First-principles data

Q: What does SevenNet-0+D3(BJ) (machine-learned potential) give for F6Na2Pd (space group Fm-3m)?
A: The frequency of the lowest Γ-point optical mode (negative values denote imaginary frequencies) is -128.2 cm^-1.

Task: estimate the PET-OMAD-S+D3(BJ) (machine-learned potential) result for ordered MgSn0.5Si0.5N2 (space group I-4).
Answer: frequency of the lowest Γ-point optical mode (negative values denote imaginary frequencies) 218.0 cm^-1

Q: What does vdW-DF-cx give for InSnTe2 (space group P4/mmm)?
A: The frequency of the lowest Γ-point optical mode (negative values denote imaginary frequencies) is 37.35 cm^-1.

Task: estimate the PET-OMat-S (machine-learned potential) result for AgCo3InBi (space group P-6m2).
Answer: frequency of the lowest Γ-point optical mode (negative values denote imaginary frequencies) -40.15 cm^-1

Task: estimate the GFN1-xTB (tight binding) result for ordered Si1.5Ge0.5C (space group P3m1) (remark: doubtful: it relaxed to a cell whose proportions differ from the given one's by over 8%).
Answer: frequency of the lowest Γ-point optical mode (negative values denote imaginary frequencies) 102.1 cm^-1

Q: What does LDA give for HfN2W (space group P-6m2)?
A: The frequency of the lowest Γ-point optical mode (negative values denote imaginary frequencies) is 138.1 cm^-1.

Task: estimate the PET-OMat-S (machine-learned potential) result for Co6MgSn6 (space group P6/mmm).
Answer: frequency of the lowest Γ-point optical mode (negative values denote imaginary frequencies) -27.84 cm^-1

Q: What does PET-MAD-S 1.6 (machine-learned potential) give for AgAsCa (space group P-62m) (-1.6% (0001) biaxial strain)?
A: The frequency of the lowest Γ-point optical mode (negative values denote imaginary frequencies) is 76.81 cm^-1.

Task: estimate the rigid-ion Morse (force field) result for O3Sc2 (space group R-3c).
Answer: frequency of the lowest Γ-point optical mode (negative values denote imaginary frequencies) 257.9 cm^-1

Q: What does PBEsol give for a two-dimensional structure of NbS2Te2W?
A: The frequency of the lowest Γ-point optical mode (negative values denote imaginary frequencies) is 85.11 cm^-1.

Q: What does PET-MAD-S 1.6 (machine-learned potential) give for tetragonal GeO2 (+2.25% [100]/[001] shear strain)?
A: The frequency of the lowest Γ-point optical mode (negative values denote imaginary frequencies) is 167.8 cm^-1.

Q: What does PET-MAD-S 1.6+D3(BJ) (machine-learned potential) give for GaS (space group R-3m) (uniaxially strained by -3% along [1-100])?
A: The frequency of the lowest Γ-point optical mode (negative values denote imaginary frequencies) is 74.17 cm^-1.

Task: estimate the LDA result for Cu2ZnSnSe4 (space group I-42m).
Answer: frequency of the lowest Γ-point optical mode (negative values denote imaginary frequencies) 52.93 cm^-1

Task: estimate the PBE result for BiO2ScTe (space group I4mm) (in the ScBiO2Se lattice).
Answer: frequency of the lowest Γ-point optical mode (negative values denote imaginary frequencies) 78.92 cm^-1

Q: What does WC give for CaC2-type C2La (uniaxially strained by -0.8% along [001])?
A: The frequency of the lowest Γ-point optical mode (negative values denote imaginary frequencies) is 293.8 cm^-1.

Task: estimate the PBE result for AlH3 (space group R-3c) (uniaxially strained by -2% along [0001]).
Answer: frequency of the lowest Γ-point optical mode (negative values denote imaginary frequencies) 312.2 cm^-1

Task: estimate the MACE-MPA-0 (machine-learned potential) result for B4InSb5 (space group R3m).
Answer: frequency of the lowest Γ-point optical mode (negative values denote imaginary frequencies) 31.47 cm^-1

Task: estimate the MACE-MPA-0 (machine-learned potential) result for MgO4Sc2 (space group I4/mmm).
Answer: frequency of the lowest Γ-point optical mode (negative values denote imaginary frequencies) -190.1 cm^-1

Task: estimate the PET-OMAD-S (machine-learned potential) result for ordered CdSn0.25Ge0.25Si0.5N2 (space group P1).
Answer: frequency of the lowest Γ-point optical mode (negative values denote imaginary frequencies) 83.68 cm^-1

Task: estimate the PBE+D3(BJ) result for PtS4Sn (space group P2/m) (-0.5% (100) biaxial strain).
Answer: frequency of the lowest Γ-point optical mode (negative values denote imaginary frequencies) 100.8 cm^-1

Task: estimate the SevenNet-0 (machine-learned potential) result for IrPdSi2 (space group Pmn2_1) (remark: doubtful: it relaxed to a cell whose proportions differ from the given one's by over 8%).
Answer: frequency of the lowest Γ-point optical mode (negative values denote imaginary frequencies) 53.11 cm^-1

Task: estimate the PET-OMAD-S (machine-learned potential) result for a two-dimensional structure of GeSSe.
Answer: frequency of the lowest Γ-point optical mode (negative values denote imaginary frequencies) 143.4 cm^-1

Q: What does Stillinger-Weber (force field) give for ordered Cd0.5Hg0.5S0.75Te0.25 (space group P3m1)?
A: The frequency of the lowest Γ-point optical mode (negative values denote imaginary frequencies) is 37.84 cm^-1.

Q: What does PBEsol give for Pb3S2Se (space group P-3m1) (uniaxially strained by +1.5% along [0001])?
A: The frequency of the lowest Γ-point optical mode (negative values denote imaginary frequencies) is 45.73 cm^-1.